Within DD-PBE0 on HSE06 geometries, a substitutional Ni impurity at the Ga site in wurtzite GaN (P6_3mc, No. 186) (charge 0, spin 3/2, about C3v symmetry, nucleus: Ni with 4 N at 1.94 to 1.95 Å, part of the defect and with the most spin) (remark: transition-metal guests' couplings missed their lab check; the orbital term is left out, and may be large) is found to have an axial ⁶¹Ni hyperfine coupling b (A∥ = a + 2b) of 0.75 MHz.